Simulation summary

Compound, Space group, Theory, Heat of formation [eV atom⁻¹]
monoclinic Bi1 Ho1 Li2 S4, "P2/m, monoclinic", r2SCAN meta-GGA, -1.5
DyWO4Br, P-1, r2SCAN meta-GGA, -2.8